At the r²SCAN level, Cl at the Σ5 (001) twist grain boundary in bcc Mo (interstitial, 2.01 solute atoms per nm²) shows a minimum Cl-Mo internuclear distance of 2.35 Å, a Bader charge of the Cl solute of -0.99 e and an extra boundary-normal displacement of the grains compared with the clean boundary (positive = expansion) of 0.23 Å.